First-principles data

Q: What does PBE0@PBE give for a (001)-oriented surface of SrI2 [Pnma] (17.0 Å thick)?
A: The CBM depth below vacuum is 2.4 eV.

Q: What does PBE give for a (11-20)-oriented surface of ordered Sc0.75In0.25N [R-3m] (6.4 Å thick)?
A: The CBM depth below vacuum is 2.7 eV.